Computed values

Q: What does r2SCAN ΔSCF on r2SCAN+rVV10 geometries give for a surface Ru atom (bonded to 9 Ru, and to N of the adsorbate; 0.1 Å above the adsorbate-free surface's top heavy atom; one of 2 alike) beside intact adsorbed Ta(NMe2)5 on adsorbate-free Ru(0001) (θ = 0.99 nm⁻²) (remark: its lab check passed, but had no case like this; at best metastable, as a reacted form is lower)?
A: The Ru 3d5/2 core-level binding energy relative to EF (calibrated against one experimental peak) is 279.78 eV, the Ru 3d5/2 binding energy shift relative to the substrate peak is -0.22 eV, the initial-state component of the Ru 3d5/2 binding energy shift with respect to the substrate line is -0.16 eV and the final-state relaxation term in BE(Ru 3d5/2) − BE(substrate Ru 3d5/2) is -0.06 eV.

Q: What does r2SCAN ΔSCF on r2SCAN+rVV10 geometries give for a surface Ru atom (bonded to 6 Al and 4 Ru, and to C and Pt of the adsorbate; 0.2 Å above the adsorbate-free surface's top heavy atom) beside reacted Pt(MeCp)Me3 (split into C8H12Pt (on Al and Ru), CH3 (on Al and Ru) and H (on Ru)) on RuAl(110) (clean surface) (θ = 1.00 nm⁻²) (remark: its lab check passed, but had no case like this; its calibration, in a metal, may not carry over; other products may be lower)?
A: The Ru 3d5/2 core-level binding energy relative to EF (calibrated against one experimental peak) is 278.99 eV.